Simulation summary

We ran r²SCAN on Si7Ge [Cm] and found that its mixing energy relative to Si and Ge in the P63/mmc structure is 4.572 meV/atom.